Computed values

Y6PdCu5 [Cmmm] was studied in r2SCAN, where its orbital-resolved DOS at EF for Y 4d (eV⁻¹ per Y atom) equals 0.73, its orbital-resolved DOS at EF for Pd 4d (eV⁻¹ per Pd atom) equals 0.16 and its orbital-resolved DOS at EF for Cu 3d (eV⁻¹ per Cu atom) equals 0.10.
Within r2SCAN, chalcopyrite CuAlSe₂ is found to have a single-crystal elastic constant C11 of 97.8 GPa, a single-crystal elastic constant C12 of 56.9 GPa, a single-crystal elastic constant C13 of 59.7 GPa, a single-crystal elastic constant C33 of 99.8 GPa, a single-crystal elastic constant C44 of 43.4 GPa and a single-crystal elastic constant C66 of 42.4 GPa.
Li2ScNpSe4 [P2/m] was studied in r2SCAN, where its average Bader volume per Li atom equals 4.1 Å³, its average Bader volume per Sc atom equals 11.1 Å³, its average Bader volume per Np atom equals 21.2 Å³ and its average Bader volume per Se atom equals 35.2 Å³.
Within r2SCAN, LaY₂MgAu₄ [R3̄m] is found to have a Vzz at the La nucleus of -5.12 ×10²¹ V/m², a lanthanum electric field gradient (EFG) asymmetry parameter of 0.00, a magnitude of the La quadrupole coupling constant of 25.5 MHz, a highest nuclear quadrupole resonance frequency of lanthanum of 5.47 MHz, a Vzz at the Y nucleus of 8.60 ×10²¹ V/m² and an yttrium electric field gradient (EFG) asymmetry parameter of 0.00.
Within r²SCAN+rVV10, hexagonal Rb3Bi [P63/mmc] is found to have a bulk modulus B0 of 11 GPa.
Within r2SCAN, Pb₂VO₂(SeO₃)₂Cl [P2₁] is found to have a G-modulus of 24.5 GPa, a Young's modulus of 61.4 GPa, a Poisson's ratio σ of 0.25, a ρ_calc of 5.88 g/cm3, an incompressibility K of 39.1 GPa and a universal anisotropy index (5G_V/GR + KV/KR − 6) of 0.79. Experimentally, Pb2VO2(SeO3)2Cl (monoclinic) has a density of 5.926 g/cm³ (calculated from X-ray cell).
KYGe₂O₆ [C2/c] was studied in r2SCAN, where its Eg (r2SCAN, no SOC) equals 4.35 eV.
Within r²SCAN+U, Rb₃NiPu₂O₉ [P3̄m1] is found to have an enthalpy of formation of -2.25 eV per atom.